Calculated properties

| Formula | Space group | System | Method | Remark | Result |
|---|---|---|---|---|---|
| InAlSbAs | Pmm2 | on the lattice of InGaSbAs | DFT-PBEsol | - | average electron effective mass 0.04 mₑ |
| In7Te | Fm-3m | +0.8% uniaxial strain along [111] | DFT-PBEsol | doubtful: the k-mesh, or the interpolation on it, may be too coarse | volume 27 Å3/atom |
| rhombohedral Hf2ZrN2 | #160 | - | PET-OMat-S (machine-learned potential) | - | volume 14 Å3/atom |
| tetragonal V5S4 | #87 | +1% [001] uniaxial strain | DFT-r2SCAN | - | calculated Eg 0.0 eV |